Simulation summary

Calculations on the reaction O-H* + Hf(NMe2)4 → O-Hf(NMe2)3* + HNMe2 (Hf(NMe2)4 = tetrakis(dimethylamido)hafnium) at a full inhibitor layer of bis(dimethylamino)dimethylsilane (bound by SiMe2(NMe2)2 + H* → SiC4H12N* + C2H7N; 2.1 per nm²) on non-crystalline SiO2 with 4.1 surface OH groups per square nanometer (1.45 nm² cell, gas at 10 Pa) with transition-state theory on r2SCAN+rVV10 (remark: not checked against measurements; one patch of a glass that a learned potential made; the slab has a lower form; with estimated vibrations) yield a log10 of the site-normalized net reaction rate in s⁻¹ at 150 °C, with competing channels neglected of -1.6, a log10 of the site-normalized net reaction rate in s⁻¹ at 250 °C, with competing channels neglected of -2.1 and a log10 of the site-normalized net reaction rate in s⁻¹ at 350 °C, with competing channels neglected of -2.4. Calculations on a Ga atom (neighbours O at 1.87, 1.89, 1.92, 1.95 and 1.97 Å; nearest metal Ga at 2.82 Å; 4.1 Å from the defect) at an O vacancy (charge +1; the missing O was bonded to 3 Ga; nearest metals Ga at 2.0 Å, Ga at 2.4 Å, Ga at 2.5 Å, Ga at 3.1 Å and Zn at 3.5 Å) in amorphous Ga-Zn oxide (Ga:Zn = 5:1) with HSE06 on r2SCAN geometries (remark: a learned potential made the glass; this form is never the stable one in HSE06) yield a Ns↑ − Ns↓ in the atom's PAW sphere of 0.002 electrons, a p-projected spin density integrated over the atomic PAW sphere of 0.000 electrons and a net spin of d character in the atom's projector augmented-wave sphere of 0.001 electrons. Calculations on splitting of Al(CH3)Br2* into AlBr2* + CH3* on the mixed aluminum/scandium-terminated Al3Sc(111) surface with r2SCAN+rVV10//rev-vdW-DF2 (remark: the same calculation in rev-vdW-DF2 missed its lab check) yield an ETS − EIS, with the adsorbed reactant as initial state of 0.85 eV and a transition-state energy referenced to the vapor-phase reactant of -1.12 eV. Calculations on one NH3 molecule in amorphous SiO2 with one OH group per six Si atoms (Si36O75H6 model) (at one cell's bottleneck, centred 0.6 Å from the nearest atom of the undisturbed glass, closest contact H to O 2.01 Å, at the transition state) with r2SCAN+rVV10 (remark: the glass is a bond-switching model; what the saddle joins is unconfirmed; the barrier is only a lower bound for its path; a lower path may be missing) yield a 7th highest harmonic frequency of the guest (host atoms fixed) of 770 cm^-1, a 8th highest harmonic frequency of the guest (host atoms fixed) of 720 cm^-1, a 9th highest harmonic frequency of the guest (host atoms fixed) of 400 cm^-1, a 10th highest harmonic frequency of the guest (host atoms fixed) of 330 cm^-1 and a 11th highest harmonic frequency of the guest (host atoms fixed) of 300 cm^-1.